DFT results

Compound  Case  Method  Remark  Result
amorphous SiO2 with an OH coverage of 4.1 nm⁻²  etch step (*O)2SiF2 + HCl(g) → (*O)SiClF2 + *OH (HCl breaking the Si-O back bond), bonded neighbors of one Si in the initial state: F (1.58 Å), F (1.58 Å), O (1.59 Å), O (1.61 Å), lateral cell area 1.45 nm²  ωB97M-V//r²SCAN+rVV10  r2SCAN+rVV10 missed its lab check on barriers; one patch of a glass that a learned potential made; one site of one small amorphous model; the reference surface relaxed to a lower form; the surface is metastable, as it has a lower form  E(TS) − E(adsorbed state) 1.40 eV; TS energy relative to separated reactants 1.09 eV; reverse activation energy 0.83 eV
low-density amorphous InGaZnO4 (5.53 g/cm³)  Ga atom (neighbours O at 1.81, 1.83 and 1.88 Å; H at 1.65 Å; nearest metal Ga at 3.11 Å; 1.65 Å from the defect) at an O vacancy holding one H (charge +1; as H on metal; the missing O was bonded to 3 In and 1 Ga; nearest metals Ga at 1.9 Å, In at 2.2 Å, In at 2.4 Å, In at 2.6 Å and Zn at 3.3 Å)  r²SCAN  such values missed their lab check; a learned potential made the glass; includes a lasting rearrangement of the glass  C_Q(⁷¹Ga) -14.5 MHz; quadrupolar asymmetry parameter η_Q 0.33